According to r2SCAN with half a core hole, an O atom (neighbours Zn at 1.97 Å (which has 4 O), In at 2.10 Å (6 O), In at 2.14 Å (5 O), In at 2.40 Å (6 O)) in amorphous In-Zn oxide (In:Zn = 1:2) (defect-free, quenched sample 1, 1 eV broadening, energy scale calibrated to ZnO's measured peak) (remark: not checked against measurements; a learned potential made the glass) has an O K-edge absorption cross section at the 1st of 4 peaks of 0.98 Mb, an absolute height of the 2nd of 4 peaks in the oxygen K-edge absorption spectrum of 0.96 Mb, an oxygen K-edge X-ray absorption cross section at peak 3 of 4 of 0.91 Mb and a σ_peak (O K-edge, peak 4 of 4) of 0.50 Mb. At the r2SCAN meta-GGA level, a free-standing 1.21 nm thick (110) film of Rh (Fm-3m) (9 atomic layers, with 9.8 N atoms/nm² adsorbed in an ordered layer on the top face) (remark: magnetic here, unlike the bulk, perhaps spuriously) shows a relaxed d_1,2 (top layer = 1) of 1.597 Å, a relaxed d_2,3 (top layer = 1) of 1.421 Å and a relaxed d_3,4 (top layer = 1) of 1.317 Å. At the LAK on r2SCAN geometries level, an O atom (bonded to 2 In and 1 Ga at 1.93 to 2.13 Å) in amorphous 10:1:1 indium-gallium-zinc oxide (pristine structure from quench run 5) (remark: such values missed their lab check; a learned potential made the glass) shows a ¹⁷O quadrupole coupling constant (C_Q) of -3.97 MHz. According to rev-vdW-DF2//r2SCAN+rVV10, the reaction C(CH3)3* → H* + CH2C(CH3)2(g) (β-hydride elimination; the group's β H atom goes to the As atom that bore the alkyl) at two atoms of one trimer (As-C(CH3)3 and bare As) on otherwise clean GaAs(111)B-2×2 (1.66 nm² surface cell) (remark: not checked against measurements; other bonds change too) has an energy of desorption of the gaseous product of 0.30 eV. According to LAK on r2SCAN geometries, a Ga atom (bonded to 4 O at 1.83 to 1.90 Å) in amorphous In-Ga-O with In:Ga = 1:1 (pristine structure from quench run 8) (remark: such values missed their lab check; a learned potential made the glass; the sign means little, as η is near 1) has a ⁷¹Ga NMR quadrupolar coupling parameter C_Q of -9.5 MHz. At the r2SCAN+rVV10 level, a 2-atom Co cluster on bare Si0.5Ge0.5(100) (p(2×2), tilted dimers) (most stable structure found, including reactions with the surface) (remark: an atom lies within the surface; it reacts with the surface, and a lower structure may well be missing) shows a shortest intracluster Co–Co distance of 2.64 Å, a nearest-neighbor distance to a surface Si atom of 2.10 Å, an overall charge state of the cluster from Bader charge analysis of -1.18 e, a μ_spin(cluster), Hirshfeld of 0.0 μB and an energy to detach the cluster from the support with its shape held frozen (positive if bound) of 7.45 eV. According to HSE06 hybrid DFT, an O atom (bonded to 2 Si at 1.60 to 1.62 Å with an angle of 163°; 3.5 Å from the defect's centre; 2.6 Å into the amorphous SiO2 from the Si0.75Ge0.25/SiO2 interface at the channel's lower face) at a Si dangling bond (backed by two Ge and one Si) with P in place of the Si (charge 0; 0.5 Å into the Si0.75Ge0.25 from the Si0.75Ge0.25/SiO2 interface at the channel's lower face) in a stack of HfO2/SiO2 on Si0.75Ge0.25(001) strained to Si (remark: one small model of the interface; the alloy is an ordered stand-in) has a q_O (IAO, ground state) of -0.93 e. According to RPBE-D3//r2SCAN+rVV10, SiMe3Cl adsorbed on a free monolayer of MoSe2 (molecular adsorption, coverage 0.66 nm⁻²) (remark: not checked against measurements) has an E_ads (negative for stable adsorption) of -0.45 eV. At the r2SCAN+rVV10 level, the band of the Si-Si stretch of SiH2 bonded to two Si (mixed with the Si-Si stretch of SiH3 bonded to Si; motion of the slab's own bonds; one mode per cell) at the reacting site after the step Si2H6(g) → Si2H5* + H* (at two bonded surface atoms (bare Si and bare Si)) on otherwise H-terminated Si(110) (cell area 1.3 nm²) (remark: the product may have lower forms) shows a proportion of the band due to the named motion of 47 %. According to DFT (PBEsol), the band of the rock of CH3 bonded to N (the 2nd highest in wavenumber of 3 such; 3 modes per cell) at the reacting site after the step O-H* + Hf(NMe2)4 → O-Hf(NMe2)3* + HNMe2 on β-Si3N4(0001) with 6.0 OH and 6.0 NH per nm² (1.5 nm² cell) (remark: not checked against measurements; the product may have lower forms; rough, from few k-points) has an IR intensity per cell summed over both in-plane directions of 3.0 km/mol. According to r2SCAN with semicore states, an O atom (bonded to 1 In and 2 Ga at 1.86 to 2.27 Å) in amorphous In-Ga-Zn oxide (In:Ga:Zn = 3:2:1) (defect-free, quenched sample 8) (remark: such values missed their lab check; a learned potential made the glass) has a ¹⁷O quadrupole coupling constant (C_Q) of 5.37 MHz. According to DFT (PBEsol), layered hexagonal phase of AlN containing magnesium at 25% and tin at 25% of the cation sites, constrained to stay flat (relaxed lattice parameters and positions (zero stress), one Al24Mg12Sn12N48 SQS, no configurational averaging) (remark: not checked against measurements) has a ΔE relative to wurtzite of 181.2 meV per formula unit. According to HSE06 hybrid DFT, C on O's site next to C on Si's site in α-quartz SiO2 (P3221) (in its lowest form at each charge) (remark: not checked against measurements) has a lowest principal elastic dipole moment at charge +2 and EF = Ev (positive sign: defect expands the lattice) of -19.9 eV, an elastic dipole P_mid (intermediate eigenvalue, positive for outward expansion of the crystal), charge +2, EF = VBM of -4.4 eV and a maximum eigenvalue of the elastic dipole tensor Pij for q = +2 and EF = E_VBM (positive = expansive) of 4.6 eV. According to HSE06 (partly with r2SCAN force constants) + T-matrix, a Ca substitutional in diamond (carbon) (charge state -2) (remark: not checked against measurements; from a small supercell, whose images affect the defect strongly) has a lowest phonon resonance frequency (sharp or broad resonance) in the scattering phase shifts of 4.0 THz. At the PBEsol on HSE06 geometries level, an Os atom occupying a Zr lattice site in monoclinic zirconium oxide (#14) (charge +3, spin 1/2, about C1 symmetry, nucleus: O with 1 Os at 1.84 Å and 2 Zr at 2.33 to 2.34 Å, 1.84 Å from the atom with the most spin) shows an a_iso(¹⁷O) of -2.71 MHz, an A_dip(¹⁷O) (A∥ = A_iso + 2A_dip) of -15.2 MHz, a CQ(¹⁷O) of -5.10 MHz and an atomic spin population (Voronoi partitioning) of 0.092 electrons. According to r2SCAN meta-GGA, an extra S atom in amorphous WSi2 (in one cell, at the most stable site, with nearby atoms Si 2.32, W 2.37, W 2.43, W 2.56, Si 2.58 Å away, without zero-point energy) (remark: not checked against measurements; a most stable site has a host atom moved to another place, and a lower one may have been missed; a learned potential made the glass) has an energy of solution per solute atom at the most favorable site with respect to gas-phase triplet S2 of -0.30 eV. At the PBEsol (partly with r2SCAN force constants) + T-matrix level, interstitial As in zinc-blende boron monophosphide (charge state -1) (remark: not checked against measurements; from a small supercell, whose images affect the defect strongly) shows a lowest phonon resonance frequency (sharp or broad resonance) in the scattering phase shifts of 3.9 THz. According to r2SCAN meta-GGA, interstitial H adjacent to a Ge atom occupying an Y lattice site in bixbyite yttrium(III) oxide (defect charge 0, at the Y position coordinated by 6 oxygen atoms at 2.28 Å) has an average partial charge from Bader analysis of 2 yttrium atoms 3.3 Å away from the defect center of 2.21 e, an Y Bader charge (one atom, 3.5 Å from the defect center) of 2.21 e, an O Bader charge (one atom, 3.6 Å from the defect center) of -1.47 e, an Y Bader charge (one atom, 4.0 Å from the defect center) of 2.20 e, an average partial charge from Bader analysis of 2 oxygen atoms 4.0 Å away from the defect center of -1.46 e and an Y Bader charge (one atom, 4.1 Å from the defect center) of 2.20 e. According to r2SCAN-D4//ωB97X-D3(BJ), gaseous TeMe(NEt2) (name: (diethylamido)(methyl)tellurium) (remark: not checked against measurements; the ion is at best metastable) has an AIE of 6.73 eV. At the HSE06 ΔSCF on r2SCAN+rVV10 geometries level, an N atom (bonded to 2 C and Hf, and to Hf of the surface; N-C 1.46 to 1.48 Å, N-Hf 2.34 Å, N-surface Hf 2.38 Å) of intact adsorbed HfCp(NMe2)3 on bare (-111) surface of monoclinic HfO2 (surface coverage 0.76 nm⁻²) (remark: not checked against measurements) shows a N 1s core-level shift (CLS) vs. N bonded to 2 C and Hf in gas-phase CpHf(NMe2)3, averaged over 3 such atoms of 0.46 eV. At the rev-vdW-DF2 level, O(ads) on Mo(321) predosed with O to 13.2 atoms per nm² (surface cell area 1.67 nm²) (remark: this method missed its lab check on clean surfaces; the layer rearranges into a lower form than its reference) shows a reaction energy of formation from gaseous H2O and gaseous H2 of -1.89 eV. At the r2SCAN with semicore states level, a Ga atom (bonded to 5 O at 1.88 to 2.22 Å) in amorphous In-Ga-Zn oxide (In:Ga:Zn = 4:1:1) (defect-free, quenched sample 5) (remark: such values missed their lab check; a learned potential made the glass) shows a ⁷¹Ga NMR quadrupolar coupling parameter C_Q of -12.0 MHz. According to LAK on r2SCAN geometries, a Zn atom (bonded to 4 O at 1.94 to 2.05 Å) in amorphous 5:1:6 indium-gallium-zinc oxide (pristine structure from quench run 7) (remark: such values missed their lab check; a learned potential made the glass) has a C_Q(⁶⁷Zn) of 30.0 MHz. According to HSE06 at r2SCAN's lattice, a P interstitial in indium(III) phosphide (Cs geometry, charge q = 0) has a length of the defect's P-P bond from a single-k-point calculation in a supercell of 64 sites of 2.138 Å. At the r2SCAN+rVV10 level, Pt(MeCp)Me3 adsorbed on Ge(100)-(2×1), with one Cl on each dimer atom (molecular adsorption, coverage 0.78 nm⁻²) shows a Q_Bader(adsorbate), net of 0.03 e and an E_vac(after adsorption) − E_vac(before adsorption) of -0.14 eV. According to harmonic transition-state theory on r2SCAN+rVV10//rev-vdW-DF2, the reaction Al(CH3CH(CH2)CH3)I2* → Al(CH3CH(CH2)CH3)I* + I* on Al/Cu-terminated θ-CuAl2(101) (remark: the same calculation in rev-vdW-DF2 missed its lab check on barriers) has a log10 of the forward rate coefficient in s⁻¹ at 200 °C of 12.3, a log10 of the forward rate coefficient in s⁻¹ at 300 °C of 12.3, a log10 of the forward rate coefficient in s⁻¹ at 400 °C of 12.3, a log10(k_rev/s⁻¹) at 300 °C, per site at unit coverages of 11.4 and a log10 of the reaction probability per gas-surface collision at 300 °C of 0.0. At the rev-vdW-DF2 level, SiCl2 adsorbed on Si-terminated Mo3Si(110) precovered with 4.4 Cl per nm² (1.35 nm² cell) shows a shortest adsorbate-to-substrate Cl–Mo bond distance of 2.60 Å, a shortest Si_ads–Si_surf distance of 2.36 Å, a shortest adsorbate-to-substrate Si–Mo bond distance of 2.45 Å and a maximum Cl-Si bond length within the adsorbate of 2.22 Å. At the DFT (PBEsol) level, S at the coincidence interface of Ru(0001) with Ti(0001) (one solute atom per 1.01 nm², matched at 16:13 surface cells, rotated by 13.9°, Ti strained by 2.2% and 2.2%) (remark: the same calculation in r2SCAN missed its lab check; an idealized interface, with no sites tried inside the Ti; the conductor would break within itself first) shows a Rice-Wang change in work of separation per solute atom, solute on the Ru fracture surface (negative if embrittling) of -1.50 eV. According to LC-ωPBE-D3(BJ)/SMD//B3LYP-D4, the aqueous cleavage of the Si-O bond of SiF3-OB(OH)3⁻ (a cluster model of borosilicate glass) by HF with H3O⁺ (3 further explicit waters, etchant at 1 mol/L, its parts already together, associative path) (remark: this method missed its lab check) has a G(INT2, adduct) − G(separated reactants) at 25 °C of -30.0 kJ/mol. According to r2SCAN meta-GGA, an O atom (bonded to 2 In, 1 Ga and 1 Zn; 3.00 Å from the defect) at an O vacancy holding one H (charge +1; as H on metal; the missing O was bonded to 1 In, 2 Ga and 1 Zn; nearest metals Ga at 1.8 Å, In at 2.3 Å, Ga at 2.8 Å, Zn at 2.9 Å and Zn at 3.2 Å) in amorphous 1:4:1 indium-gallium-zinc oxide (remark: not checked against measurements; a learned potential made the glass; without the cell's charged background, about 0.2 eV higher per unit of positive charge; with the core hole its sign may differ) has an initial-state contribution to the O 1s binding energy shift from the average over O atoms in the defect-free film of -0.09 eV and an initial-state contribution to the O 1s binding energy shift, referenced to the same atom with no defect present of 0.20 eV. At the r2SCAN meta-GGA level, Br bound to the N vacancy in hafnium mononitride (#225) (Br adjacent to 6 Hf and 12 N) shows a ħω_min of the three Br normal modes (frozen host) of 32 meV, a ħω_2 of Br in the frozen host (ω1 ≤ ω2 ≤ ω3) of 32 meV and a highest Br vibrational frequency ħω in the rigid-lattice approximation of 32 meV. According to HSE06 hybrid DFT, a N atom occupying an O lattice site adjacent to a Ga atom occupying an In lattice site in bixbyite indium sesquioxide (charge 0, spin 1/2, on the In site with 6 O at a mean 2.19 Å, about C1 symmetry, nucleus: In with 5 O at 2.10 to 2.22 Å and 1 N at 2.49 Å, 2.49 Å from the atom with the most spin) (remark: the isotropic part lacks core polarization) has a Fermi contact hyperfine parameter a of ¹¹⁵In of -198 MHz and an axial hyperfine parameter b for indium-115 (with A∥ = a + 2b) of 13.4 MHz.